First-principles data

GeC (P6$_{3}$/mmc), -3.6% uniaxial strain along [0001], other dimensions held
functional: r2SCAN+rVV10
mean distance to the nearest neighbour: 1.856 Å
shortest distance from C to its first shell of neighbours: 1.856 Å
longest distance from C to its first shell of neighbours: 1.856 Å

VCrB2 (Amm2), on the lattice of TiVB2
functional: DFT-r2SCAN
mean distance to the nearest neighbour: 2.047 Å
mean distance from the Cr site to its 7 nearest neighbours: 2.309 Å

HfZrAg8 (C2/m), +3.6% uniaxial strain along [100], other dimensions held
functional: DFT-r2SCAN
mean distance to the nearest neighbour: 2.905 Å
shortest distance from Zr to its first shell of neighbours: 2.949 Å
longest distance from Zr to its first shell of neighbours: 3.044 Å

CaCoNiGa2 (P42/mmc), on the lattice of CaCoNiSi2
functional: DFT-r2SCAN
mean distance to the nearest neighbour: 2.440 Å
mean distance from the Ga site to its 5 nearest neighbours: 2.333 Å